DFT results

* RbBrCl (space group I4/mmm): r²SCAN+rVV10 shifted to the HSE06 gap n∞ 1.93, electronic dielectric constant 3.71, index of refraction n for 589 nm light 2.10, optical anisotropy Δn in the long-wavelength limit 0.929, 589 nm birefringence 1.288, threshold energy for direct absorption of 1 per micrometer 3.32 eV
* SrIn3 (space group Cmcm): DFT (r2SCAN) volume-normalised absorption cross-section of a small spherical particle in water over 400–700 nm 11 μm²/μm³, volume-normalised absorption cross-section of a small spherical particle in water over 700–1350 nm 4.2 μm²/μm³
* Ti4TaMn5 (space group P4/mmm): DFT (r2SCAN) mean atoms-in-molecules (AIM) basin volume for Ti 10.5 Å3, mean atoms-in-molecules (AIM) basin volume for Ta 14.7 Å3, mean atoms-in-molecules (AIM) basin volume for Mn 16.5 Å3
* La8Sb3Te4Se (space group R-3m): r²SCAN+rVV10 average volume per atom 33.5 Å³ per atom